DFT results

Compound, Symmetry, Functional, Result
CrZn4, I4/m, DFT-PBEsol, electronic density of states near the Fermi level (within about 0.2 eV) 0.393 states/eV per atom; spin polarisation of the electronic states near the Fermi level -10.98 %; Hill shear modulus 34.11 GPa; Young's modulus E in the Hill approximation 91.81 GPa; C11 146.1 GPa; C12 74.07 GPa
Nb2CN, Cmc21, MS-B86bl, electronic density of states near the Fermi level (within about 0.2 eV) 0.505 states/eV per atom